First-principles data

[r2SCAN] rhombohedral Ga5Pt2 (R-3m): ΔEf = -0.5 eV/atom